Simulation summary

At the r2SCAN+D4 level, CdI2-type GeTe2 shows a spin polarisation of the current, negative for the minority spin of 0.00 %, a root-mean-square Fermi velocity of 6.12 10⁵ m/s, a plasma frequency along a of 4.97 eV, a plasma frequency along b of 4.97 eV, a plasma frequency along c of 3.56 eV and a lowest plasma frequency of any direction of 3.56 eV.
At the GGA-PBEsol level, Re2CoGaGe4 in Pnn2 shows a volume of 14.6 Å³/atom.